bixbyite indium oxide, substitutional Cd impurity at the In site (Cd_In), charge +1, spin 1, on the In site with 6 O at a mean 2.19 Å, about C2 symmetry, nucleus: In with 6 O at 2.13 to 2.22 Å, 4.33 Å from the atom with the most spin, mean of 2 alike by DD-PBE0 on HSE06 geometries (remark: a lower, rearranged state exists) → quadrupole coupling eQVzz/h of ¹¹⁵In -108 MHz, net spin on the atom (in its Voronoi cell) -0.001 electrons